DFT results

adsorbate-free Al(111), F atom (bonded to Al of the surface; one of 3 alike) of reacted SF6 (split into F3S (with no bond to the surface) and 3 × F (on Al)), coverage = 0.91/nm2 / PBEsol ΔSCF on r2SCAN+rVV10 geometries (remark: not checked against measurements; other products may be lower) / core-level F 1s binding-energy shift (relative to F bonded to S in gaseous SF6, after adding the adsorbate-free surface's work function) -6.72 eV
an O vacancy with added S near the interface of monoclinic HfO2(001) on amorphous SiO2, 0.2 Å into the monoclinic HfO2 from interface 1 / r2SCAN meta-GGA (remark: one site in one model; the defect moves or rebonds away from this site; includes a wider rearrangement of the stack; the same calculation in HSE06 missed its lab check) / transition level above valence band of monoclinic HfO2 (+2/0) 1.64 eV
reactant complex of the gas-phase ligand exchange TaH3Cp2 + Al(CH3)3 → TaH2(CH3)Cp2 + AlH(CH3)2, spin singlet / r2SCAN-D4//ωB97X-D3(BJ) (remark: not checked against measurements) / enthalpy at 298 K relative to the separated reactants -69.8 kJ/mol
anatase titanium dioxide, Ni substitutional on Ti (NiTi), charge +1, spin 1/2, about Cs symmetry, nucleus: Ti with 6 O at 1.93 to 1.98 Å, 5.55 Å from the atom with the most spin / PBEsol on HSE06 geometries (remark: not checked against measurements; a lower, rearranged state exists) / quadrupole coupling eQVzz/h of ⁴⁷Ti 7.45 MHz